Calculated properties

Q: What does WC give for ZnBeTe2 (space group #8) (remark: doubtful: it includes the strain energy of another functional's geometry)?
A: The formation energy is -0.37 eV/atom.

Task: estimate the HSE06 result for a neutral Va_Cu center in CuAu (space group #51) (calculated in a cell of 32 atoms).
Answer: density of states within about 0.4 eV of the Fermi level 0.214 states/eV per atom

Q: What does rVV10 give for an As_Ge center in PdGeSe4 (space group #2) (1 in every 6 substituted)?
A: The lattice constant a is 3.731 Å, the lattice constant b is 6.089 Å, the lattice constant c is 6.450 Å, the mean distance from the doped site to its 6 nearest neighbours is 2.667 Å and the change in volume per atom is -0.142 %.

Q: What does PBEsol give for ZnNb2Hf2 (space group #139)?
A: The bulk modulus is 137 GPa.